Computed values

Calculations on Sr₃LaCu₄O₈ [Pmc2₁, no. 26] with r²SCAN+U yield a Bader partial charge averaged over Sr sites of 1.59 e, a Bader partial charge averaged over La sites of 2.10 e, a Bader partial charge averaged over Cu sites of 0.88 e and a Bader partial charge averaged over O sites of -1.30 e.

With r²SCAN, we obtain for Fe₇Sn₈ [P2/m, no. 10] a Bader partial charge averaged over Fe sites of 0.02 e and a Bader partial charge averaged over Sn sites of -0.01 e.

With r²SCAN, we obtain for Sr3Ga3Ge2NbO14 [P321] a Bader partial charge averaged over Sr sites of 1.68 e, a Bader partial charge averaged over Ga sites of 1.97 e, a Bader partial charge averaged over Ge sites of 2.41 e, a Bader partial charge averaged over Nb sites of 2.91 e and a Bader partial charge averaged over O sites of -1.33 e.

With r²SCAN, we obtain for Hf₄C₂N [C2/m, no. 12] a Bader partial charge averaged over Hf sites of 1.58 e, a Bader partial charge averaged over C sites of -2.18 e and a Bader partial charge averaged over N sites of -1.96 e.

Calculations on AcSc(PO4)2 [P-3m1] with r²SCAN yield a Bader partial charge averaged over Sc sites of 2.22 e, a Bader partial charge averaged over Ac sites of 2.43 e, a Bader partial charge averaged over P sites of 3.90 e and a Bader partial charge averaged over O sites of -1.56 e.

Calculations on Ge₃As₂P [C2/m, no. 12] with r²SCAN+rVV10 yield a Bader partial charge averaged over Ge sites of 0.38 e, a Bader partial charge averaged over As sites of -0.31 e and a Bader partial charge averaged over P sites of -0.50 e.

Calculations on YAl [Pbcm, no. 57] with r²SCAN yield a Bader partial charge averaged over Y sites of 1.35 e and a Bader partial charge averaged over Al sites of -1.35 e.

Calculations on Nb₆FeRu [I4/mmm, no. 139] with r²SCAN yield a Bader partial charge averaged over Nb sites of 0.32 e, a Bader partial charge averaged over Fe sites of -0.54 e and a Bader partial charge averaged over Ru sites of -1.41 e.

Calculations on CaMg14MnO16 [Pmmm] with r²SCAN+U yield a Bader partial charge averaged over Ca sites of 1.47 e, a Bader partial charge averaged over Mg sites of 1.74 e, a Bader partial charge averaged over Mn sites of 1.46 e and a Bader partial charge averaged over O sites of -1.71 e.

Calculations on Ni₈AlGe₂ [C2/m, no. 12] with r²SCAN yield a Bader partial charge averaged over Ni sites of -0.29 e, a Bader partial charge averaged over Al sites of 1.95 e and a Bader partial charge averaged over Ge sites of 0.17 e.

With r²SCAN, we obtain for Mg₂Ag₅In₅ [Pmmm, no. 47] a Bader partial charge averaged over Mg sites of 1.38 e, a Bader partial charge averaged over Ag sites of -0.57 e and a Bader partial charge averaged over In sites of 0.02 e.

Calculations on Am₇O₁₂ [R3̄, no. 148] with r²SCAN yield a Bader partial charge averaged over Am sites of 2.18 e and a Bader partial charge averaged over O sites of -1.27 e.